When Si on Al's site next to a vacancy of O in alpha-Al2O3 in R-3c (charge +1) is calculated with DFT-r2SCAN, the Bader charge of O (one atom 2.1 Å from the defect's centre) is -1.68 e, the Bader charge of O (mean over 3 atoms 2.2 Å from the defect's centre) is -1.67 e, the Bader charge of Al (one atom 2.2 Å from the defect's centre) is 2.47 e, the Bader charge of Al (one atom 2.4 Å from the defect's centre) is 2.40 e, the Bader charge of O (one atom 2.7 Å from the defect's centre) is -1.70 e and the Bader charge of Al (one atom 2.7 Å from the defect's centre) is 2.47 e. When gaseous AlCl2(PH3) (name: dichloro(phosphine)aluminium) is calculated with ωB97X-D3(BJ), the Al-Cl distance (center to ligand) is 2.138 Å, the Al-P distance is 2.493 Å, the Cl-Al-Cl angle is 115 degrees and the Cl-Al-P angle is 95 degrees.